Simulation summary

Q: What does DFT-LDA give for manganese telluride in Cmc2$_{1}$, orthorhombic (+2.4% (100) biaxial strain, out-of-plane dimension fixed)?
A: The net magnetization is 0.00 μB/atom.

Task: estimate the DFT (PBEsol) result for Ti3Mn2Fe in P4/mmm (-1.5% biaxial strain in the (001) plane).
Answer: net magnetization 0.00 μB/atom

Q: What does HISS give for TiV$_{2}$S$_{4}$Se$_{2}$ in P$\bar{3}$m1, trigonal (constrained to the TiSn$_{2}$S$_{4}$Se$_{2}$ lattice)?
A: The net magnetization is 0.29 μB/atom.

Task: estimate the TM result for Zr$_{2}$Co$_{2}$Ag in Immm, orthorhombic.
Answer: net magnetization 0.16 μB/atom